First-principles data

Calculations on the reaction Si-C + HF → Si-F + H-C of one molecule with one Si-C bond in hydrogenated amorphous silicon carbon nitride (SiCN:H) with 39 at.% H (model composition Si36N22C28H54) (representative scissile bond of 1.89 Å, attacked Si center bearing 3 N and 1 C, departing C bearing 2 H and 2 Si, angled 107°, 110° and 115° from that bond) with rev-vdW-DF2 on r2SCAN+rVV10 geometries (remark: not checked against measurements; the glass is a bond-switching model) yield an encounter complex energy relative to the infinitely separated molecule and glass of -0.36 eV. With rev-vdW-DF2 on r2SCAN+rVV10 geometries, we obtain for the reaction Si-CH3 + NH3 → Si-NH2 + CH4 of one molecule with one Si-CH3 bond in Si27C18O45H54 model of organosilicate glass (SiCOH) with a methyl-to-silicon ratio of 2:3 (scissile bond of 1.83 Å chosen to give a low-energy product, attacked Si center bearing 3 O and 1 C, departing C bearing 3 H and 1 Si, angled 110°, 111° and 113° from that bond) (remark: not checked against measurements; the glass is a bond-switching model) an encounter complex energy relative to the infinitely separated molecule and glass of -0.20 eV.